o-HfO₂ (space group #29), (Hᵢ + Ti_Hf) complex, charge -2, spin 1/2, about C1 symmetry, nucleus: O with 2 Hf at 2.05 to 2.07 Å, 1 Ti at 2.08 Å and 1 H at 2.34 Å, 2.08 Å from the atom with the most spin | HSE06 (remark: the electron may be partly the host's own) | oxygen-17 hyperfine interaction tensor eigenvalue closest to zero 1.35 MHz | ¹⁷O HFC principal value A_ii (second largest in magnitude) 3.96 MHz | ¹⁷O principal hyperfine coupling constant (largest in magnitude) 4.60 MHz | core correction A_1c to the ¹⁷O Fermi-contact hyperfine coupling -1.06 MHz
monoclinic ZrO2 (space group P21/c), Ir on Zr's site, charge -2, spin 1/2, about C1 symmetry, nucleus: O with 1 Ir at 1.99 Å and 3 Zr at 2.12 to 2.28 Å, 1.99 Å from the atom with the most spin | HSE06 (remark: this charge is never the stable one) | oxygen-17 hyperfine interaction tensor eigenvalue closest to zero 4.14 MHz | ¹⁷O HFC principal value A_ii (second largest in magnitude) 6.62 MHz | ¹⁷O principal hyperfine coupling constant (largest in magnitude) -23.6 MHz | core correction A_1c to the ¹⁷O Fermi-contact hyperfine coupling 6.27 MHz
alpha-Al2O3 (space group R-3c), Hf on Al's site next to interstitial H, charge +1, spin 1/2, about C1 symmetry, nucleus: O with 1 H at 1.78 Å and 4 Al at 1.89 to 2.01 Å, 1.78 Å from the atom with the most spin | HSE06 (remark: this charge is never the stable one) | oxygen-17 hyperfine interaction tensor eigenvalue closest to zero -38.0 MHz | ¹⁷O HFC principal value A_ii (second largest in magnitude) -38.2 MHz | ¹⁷O principal hyperfine coupling constant (largest in magnitude) -94.6 MHz | core correction A_1c to the ¹⁷O Fermi-contact hyperfine coupling 14.9 MHz
monoclinic Ga₂O₃, Rh_Ga center, charge +1, spin 1/2, on the Ga site with 6 O at a mean 2.00 Å, about Cs symmetry, nucleus: O with 3 Ga at 1.90 to 2.13 Å and 1 Rh at 1.98 Å, 1.98 Å from the atom with the most spin | HSE06 | oxygen-17 hyperfine interaction tensor eigenvalue closest to zero 2.42 MHz | ¹⁷O HFC principal value A_ii (second largest in magnitude) 5.83 MHz | ¹⁷O principal hyperfine coupling constant (largest in magnitude) -12.1 MHz | core correction A_1c to the ¹⁷O Fermi-contact hyperfine coupling 2.07 MHz
argutite (GeO₂), Y_Ge center, charge +1, spin 1, about C2v symmetry, nucleus: O with 3 Ge at 1.87 to 1.92 Å, 2.55 Å from the atom with the most spin, mean of 4 alike | HSE06 | oxygen-17 hyperfine interaction tensor eigenvalue closest to zero 1.30 MHz | ¹⁷O HFC principal value A_ii (second largest in magnitude) 1.43 MHz | ¹⁷O principal hyperfine coupling constant (largest in magnitude) -7.33 MHz | core correction A_1c to the ¹⁷O Fermi-contact hyperfine coupling 2.24 MHz
alpha-quartz SiO₂, (Ga_Si + Al_Si) complex, charge -1, spin 1/2, about C1 symmetry, nucleus: O with 1 Al at 1.82 Å and 1 Ga at 1.90 Å, with the most spin | HSE06 | oxygen-17 hyperfine interaction tensor eigenvalue closest to zero 85.6 MHz | ¹⁷O HFC principal value A_ii (second largest in magnitude) 87.8 MHz | ¹⁷O principal hyperfine coupling constant (largest in magnitude) -316 MHz | core correction A_1c to the ¹⁷O Fermi-contact hyperfine coupling 113 MHz
B1 MgO, (N_O + Li_Mg) complex, charge +3, spin 1/2, about Cs symmetry, nucleus: O with 6 Mg at 2.09 to 2.15 Å, 2.56 Å from the atom with the most spin | HSE06 | oxygen-17 hyperfine interaction tensor eigenvalue closest to zero 2.52 MHz | ¹⁷O HFC principal value A_ii (second largest in magnitude) 2.98 MHz | ¹⁷O principal hyperfine coupling constant (largest in magnitude) -10.7 MHz | core correction A_1c to the ¹⁷O Fermi-contact hyperfine coupling 3.37 MHz
hafnon (HfSiO₄), (Hᵢ + La_Hf) complex, charge -1, spin 1/2, about C1 symmetry, nucleus: O with 1 Si at 1.61 Å, 1 Hf at 2.11 Å and 1 La at 2.34 Å, 2.0 Å from the atom with the most spin | HSE06 (remark: this charge is never the stable one) | oxygen-17 hyperfine interaction tensor eigenvalue closest to zero -41.8 MHz | ¹⁷O HFC principal value A_ii (second largest in magnitude) -42.2 MHz | ¹⁷O principal hyperfine coupling constant (largest in magnitude) -78.1 MHz | core correction A_1c to the ¹⁷O Fermi-contact hyperfine coupling 8.90 MHz
bixbyite In₂O₃ (space group #206), Cr_In center, charge +2, spin 1/2, on the In site with 6 O at a mean 2.19 Å, about C2 symmetry, nucleus: O with 1 Cr at 1.73 Å and 2 In at 2.38 to 2.49 Å, 1.73 Å from the atom with the most spin, mean of 2 alike | HSE06 | oxygen-17 hyperfine interaction tensor eigenvalue closest to zero 8.48 MHz | ¹⁷O HFC principal value A_ii (second largest in magnitude) -8.79 MHz | ¹⁷O principal hyperfine coupling constant (largest in magnitude) 23.4 MHz | core correction A_1c to the ¹⁷O Fermi-contact hyperfine coupling -14.5 MHz
cubic Y₂O₃ (space group #206), Ti_Y center, charge +2, spin 1/2, on the Y site with 6 O at a mean 2.28 Å, about C1 symmetry, nucleus: O with 3 Y at 2.25 to 2.36 Å, with the most spin | HSE06 | oxygen-17 hyperfine interaction tensor eigenvalue closest to zero 78.7 MHz | ¹⁷O HFC principal value A_ii (second largest in magnitude) 80.1 MHz | ¹⁷O principal hyperfine coupling constant (largest in magnitude) -283 MHz | core correction A_1c to the ¹⁷O Fermi-contact hyperfine coupling 103 MHz